r2SCAN ΔSCF on r2SCAN+rVV10 geometries gives a C atom (bonded to 3 H and C; one of 2 alike) of intact adsorbed iPrOH on bare Si(100), with buckled dimers (p(2×2)) (coverage 0.85 per nm²) (remark: not checked against measurements) a C 1s XPS binding-energy shift relative to C bonded to 3 H and C in gaseous propan-2-ol, mean over 2 such atoms of -0.11 eV, an initial-state part of the C 1s shift (relative to C bonded to 3 H and C in gaseous iPrOH, a mean over 2 such atoms) of 1.54 eV and a final-state (screening) part of the C 1s shift (relative to C bonded to 3 H and C in gaseous iPrOH, a mean over 2 such atoms) of -1.65 eV. HSE06 ΔSCF on r2SCAN+rVV10 geometries gives a C atom (bonded to 2 H, C and Ga; one of 2 alike) of intact adsorbed GaEt3 on bare (0001) β-Si₃N₄ (coverage 0.67 per nm²) (remark: not checked against measurements; the surface is metastable, as it has a lower form; partly dissociated, with a bond stretched by over 18%; at best metastable, as a reacted form is lower) a C 1s XPS binding-energy shift relative to C bonded to 2 H, C and Ga in gas-phase TEG of 0.35 eV. r2SCAN ΔSCF on r2SCAN+rVV10 geometries predicts that a C atom (bonded to 3 H and N) of intact adsorbed HNEtMe on a-HfO₂ functionalized with OH at 6.7 groups/nm² (coverage 0.84 per nm²) (remark: not checked against measurements; one small patch, and a learned potential made the glass) has a core-level C 1s binding-energy shift (relative to C bonded to 3 H and N in gaseous HNEtMe) of -0.86 eV, an initial-state part of the C 1s shift (relative to C bonded to 3 H and N in gaseous HNEtMe) of 0.55 eV and a final-state (screening) part of the C 1s shift (relative to C bonded to 3 H and N in gaseous HNEtMe) of -1.41 eV. HSE06 ΔSCF on r2SCAN+rVV10 geometries gives a C atom (bonded to 3 H and Al; C-Al 1.95 Å) of intact adsorbed AlMe2(OiPr) on dried amorphous SiO2, with strained, exposed Si and 1.4 free OH per nm² (coverage 0.69 per nm²) (remark: not checked against measurements; one small patch, and a learned potential made the glass; the surface is metastable, as it has a lower form; at best metastable, as a reacted form is lower) a core-level C 1s binding-energy shift (relative to C bonded to 3 H and Al in gaseous AlMe2(OiPr), 1.95 Å from its heavy neighbour) of -0.03 eV. PBEsol ΔSCF on r2SCAN+rVV10 geometries gives a C atom (bonded to O and 2 C, and to O of the surface) of intact adsorbed acetone on hydroxylated monoclinic ZrO2(-111), with 4.5 bridging OH per nm² (coverage 0.75 per nm²) (remark: not checked against measurements; a bond of the surface opens) a core-level C 1s binding-energy shift (relative to C bonded to O and 2 C in gaseous acetone) of -1.25 eV. PBEsol ΔSCF on r2SCAN+rVV10 geometries predicts that a C atom (in C2H5; bonded to 2 H and C, and to Al of the surface) of reacted ZnEt2 (split into C2H5Zn (on O) and C2H5 (on Al)) on Al₂O₃ (amorphous, bare surface) (coverage 0.90 per nm²) (remark: not checked against measurements; one small patch, and a learned potential made the glass; other products may be lower) has a C 1s CLS relative to C bonded to 2 H, C and Zn in gas-phase DEZ of -0.56 eV. r2SCAN ΔSCF on r2SCAN+rVV10 geometries predicts that a C atom (bonded to 2 H, N and C; one of 2 alike) of intact adsorbed SiH3(NEt2) on Ru(0001), with a full layer of H in fcc hollows (coverage 0.99 per nm²) (remark: not checked against measurements) has a core-level C 1s binding-energy shift (relative to C bonded to 2 H, N and C in gaseous SiH3(NEt2), after adding the adsorbate-free surface's work function) of -0.83 eV, an initial-state part of the C 1s shift (relative to C bonded to 2 H, N and C in gaseous SiH3(NEt2), after adding the adsorbate-free surface's work function) of 1.08 eV and a final-state (screening) part of the C 1s shift (relative to C bonded to 2 H, N and C in gaseous SiH3(NEt2), after adding the adsorbate-free surface's work function) of -1.91 eV.